Compound  Space group  System  Functional  Remark  Result
MoGe  Pnma  -  PET-MAD-S 1.6 (machine-learned potential)  -  volume 16.1 Å³ per atom
α-PbO2  Pbcn  +0.8% uniaxial strain along [001]  optPBE-vdW  -  energy relative to the unstrained cell 0.189 meV/atom; uniaxial stress, positive in tension 0.844 GPa
RePd5  Cmmm  +1.2% biaxial strain in the (001) plane  optB88-vdW  -  density of states within about 0.2 eV of the Fermi level 0.939 states/eV per atom
Pb4Rh2Au2CN  I4/mmm  -  DFT (LDA)  doubtful: it includes the strain energy of another functional's geometry  formation energy 0.43 eV per atom
monoclinic FrAg$_{2}$CuSe$_{2}$  C2/m  -  DFT-PBEsol  -  computed band gap 1.66 eV
hexagonal TaB$_{2}$  P6/mmm  same cell size and shape as CrB$_{2}$  r2SCAN+rVV10  -  elastic constant C13 409.0 GPa; elastic constant C33 871.6 GPa; elastic constant C44 415.8 GPa; Poisson's ratio (Hill average) 0.246; longitudinal speed of sound in a polycrystal 8.450 km/s; transverse speed of sound in a polycrystal 4.905 km/s
cubic V$_{6}$WSi  Pm$\bar{3}$  -  DFT-HSE06  -  Poisson's ratio (Hill average) 0.325; longitudinal speed of sound in a polycrystal 6.459 km/s; transverse speed of sound in a polycrystal 3.290 km/s; elastic Debye temperature 463.2 K
Zn2Si2P3Sb  C2  on the lattice of Zn2Si2As3Sb  WC  -  computed band gap 0.78 eV
triclinic C$_{10}$H$_{18}$Br$_{2}$N$_{4}$Te$_{2}$Sn  P$\bar{1}$  -  GAM  doubtful: it includes the strain energy of another functional's geometry  formation energy -0.16 eV per atom
tetragonal LaIr$_{2}$In$_{2}$  I4/mmm  -  SCAN  -  density of states within about 0.2 eV of the Fermi level 0.465 states/eV per atom
tetragonal DyPtSb  I$\bar{4}$m2  under 6 GPa pressure  DFT-r2SCAN  -  magnetic moment 0.00 μB per atom
RhBO3  R-3c  -  DFT-PBEsol  -  volume 8.9 Å³ per atom